Calculations on a neutral Pd monovacancy (site 3 of 5) in Cr1 Pd14 V1 in P4/mmm, tetragonal (32 atoms per supercell) with HSE12s yield a mean density of states in a window of roughly ±0.4 eV centred on E_F of 0.463 states/eV per atom, a spin polarisation near the Fermi level of 47.93 % and a largest single-site spin moment (m_max) of 3.745 μB.
Calculations on antifluorite Mg2C with HSE06 yield a calculated maximum bandgap in the neighbourhood of the Fermi energy of 1.402 eV and a calculated occupied-unoccupied gap of 1.402 eV.
Calculations on S substituting for Cl in TlCoBiCl6 in P312 (1 in 18) with r2SCAN yield a total magnetic moment per cell of 10 μB and a largest single-site spin moment (m_max) of 2.696 μB.
With LDA, we obtain for thortveitite-type Sc2Ge2O7 in C2/m, monoclinic a calculated maximum bandgap in the neighbourhood of the Fermi energy of 4.227 eV and a calculated occupied-unoccupied gap of 4.227 eV.
Calculations on a Co1 Hf1 Rh1 Sc1(110) slab in F-43m, cubic (11.2-Å-thick slab) with optB86b-vdW (remark: doubtful: it includes the strain energy of another functional's geometry) yield a surface energy per unit area of 1.85 J m⁻².
Calculations on a neutral Nb-on-Rh antisite defect in Mn3 Nb2 Rh1 in P63/mmc, hexagonal (36 atoms per supercell) with MS-B86bl yield a mean density of states in a window of roughly ±0.4 eV centred on E_F of 1.084 states/eV per atom.
With PBEsol, we obtain for B2 Nb2 Ti1 in P4/mbm, tetragonal a frequency of the lowest Γ-point optical mode (negative values denote imaginary frequencies) of 174.0 cm^-1.
Calculations on a neutral Cu-on-S antisite defect (4-fold site) in Cu1 Mn3 S8 Sn2 in R3m, rhombohedral (28 atoms per supercell) with PBEsol yield a mean density of states in a window of roughly ±0.4 eV centred on E_F of 0.586 states/eV per atom, a spin polarisation near the Fermi level of -26.85 %, a total magnetic moment per cell of 8.788 μB and a largest single-site spin moment (m_max) of 1.896 μB.
With PBEsol, we obtain for the (010) surface of Cu2ZnSiSSe3 in Cm (7.7 Å film) a calculated bandgap of 1.30 eV.
Calculations on a neutral W-on-Ta antisite in TaW6Al in P4/mmm (32-atom cell, from the pure elements) with r2SCAN yield a defect formation energy of 0.14 eV.
With HSEsol+SOC, we obtain for a neutral S monovacancy (site 7 of 8) in Nb1 S4 W1 in R3m, rhombohedral (36 atoms per supercell) a mean density of states in a window of roughly ±0.4 eV centred on E_F of 0.320 states/eV per atom.
Calculations on Ni3AsS in Pmc21 with PET-OMat-S (machine-learned potential) yield a frequency of the lowest Γ-point optical mode (negative values denote imaginary frequencies) of 41.70 cm^-1.